* In3Sc2YTe6 (C2/m): LAK calculated band gap 0.0 eV
* AlIn3N2As2 (Cm), (010) surface plane, 9.1 Å thick film: HSE06 calculated band gap 0.5 eV
* InAg2Y (Fm-3m), (110) surface plane, 7.3 Å thick film: HISS calculated band gap 0.0 eV
* In2Au5Co (Pm): HISS calculated band gap 0.0 eV